Calculated properties

With LAK, we obtain for NaAgSc2Te2Se2 (P4/mmm) (+1.8% shear strain between [110] and [001]) a density of states within about 0.2 eV of the Fermi level of 0.221 states/eV per atom, an energy relative to the unstrained cell of 0.686 meV/atom and a shear stress of 0.484 GPa. Calculations on BaO6SrZr2 (Fm-3m) with MACE-MPA-0+D3(BJ) (machine-learned potential) yield a longitudinal speed of sound in a polycrystal of 7.045 km/s, a transverse speed of sound in a polycrystal of 4.001 km/s and an elastic Debye temperature of 538.7 K. Calculations on Al4As3Sb (Cm) with DFT (PBEsol) (remark: doubtful: it includes the strain energy of another functional's geometry) yield an energy of formation of -0.32 eV/atom. Calculations on BGaN3Sc (P3m1) with B3LYP yield a calculated band gap of 3.90 eV. Calculations on BaPtZnGa (R3m) with PET-OMAD-S (machine-learned potential) yield an elastic constant C44 of 10.57 GPa, a Poisson's ratio (Hill average) of 0.337, a longitudinal speed of sound in a polycrystal of 3.189 km/s, a transverse speed of sound in a polycrystal of 1.582 km/s and an elastic Debye temperature of 183.7 K. With DFT (PBE), we obtain for Ge2Au2Te5 (P-3m1) (P-3m1 order with 29% unlike pairs) a density of states within about 0.4 eV of the Fermi level of 0.427 states/eV per atom. With DFT (PBEsol), we obtain for rutile TiO2 (P42/mnm) (-3% biaxial strain in the (001) plane, other dimensions held) (remark: without LO-TO splitting) a top optical phonon of 877 cm-1. Measurements on unstrained TiO2 (rutile, P42/mnm) find a highest zone-centre phonon of 826 cm⁻¹ (B2g, highest Raman-active mode). With DFT (PBE), we obtain for Cu3Ir (Pmm2) a density of states within about 0.2 eV of the Fermi level of 0.700 states/eV per atom and a mean Fermi velocity of 3.810 10⁵ m/s.